Computed values

Q: What does DFT-r2SCAN give for the (001) orthorhombic palladium telluride Pd$_3$Te$_2$ surface (No. 63) (top layer half a layer of PdTe, then Pd)?
A: The displacement of surface palladium atoms away from the middle of the slab is -0.33 angstrom and the displacement of surface tellurium atoms away from the middle of the slab is 0.01 angstrom.

Q: What does DFT-r2SCAN give for the (10$\bar{1}$0) hexagonal Zr$_3$C$_2$S surface (No. 194) (top layer 0.5 S (out of ZrS), then Zr (out of ZrC), C (out of ZrC), ZrS$_{0.5}$ (out of ZrS) and ZrC)?
A: The displacement of surface sulfur atoms away from the middle of the slab is 0.04 angstrom.

Task: estimate the r²SCAN+rVV10 result for the (221) surface of In2Sn2S3 (C2/c) (ending in half a plane of In4Sn4S2 over S).
Answer: displacement of surface indium atoms away from the middle of the slab -0.15 angstrom, displacement of surface tin atoms away from the middle of the slab 0.00 angstrom and displacement of surface sulfur atoms away from the middle of the slab -0.15 angstrom

Task: estimate the r²SCAN+U result for the (10$\bar{1}$0) hexagonal barium iron oxide BaFe$_4$O$_7$ surface (No. 176) (top layer BaFe$_2$O$_4$, then Fe$_4$O$_6$).
Answer: displacement of surface barium atoms away from the middle of the slab -0.16 angstrom, displacement of surface iron atoms away from the middle of the slab -0.26 angstrom and displacement of surface oxygen atoms away from the middle of the slab 0.00 angstrom

Q: What does DFT-r2SCAN give for the (10$\bar{1}$0) trigonal strontium tantalum oxide Sr$_5$Ta$_4$O$_{15}$ surface (No. 165) (top layer O, then Sr$_2$TaO$_2$)?
A: The displacement of surface oxygen atoms away from the middle of the slab is 0.45 angstrom.

Q: What does DFT-r2SCAN give for a (001) slab of NdPd2O4 (neodymium palladium oxide) (I41/a, no. 88) (outermost layer a half layer of Pd, subsurface 2 O)?
A: The displacement of surface palladium atoms away from the middle of the slab is -0.66 angstrom.

Q: What does r²SCAN+U give for the (001) surface of K2Co(HPO3)2·2H2O (C2/m) (ending in H over O)?
A: The displacement of surface hydrogen atoms away from the middle of the slab is 0.02 angstrom.

Q: What does DFT-r2SCAN give for the (0001) rhombohedral zirconium carbide Zr$_5$C$_4$ surface (No. 166) (top layer Zr, then C)?
A: The displacement of surface zirconium atoms away from the middle of the slab is -0.01 angstrom.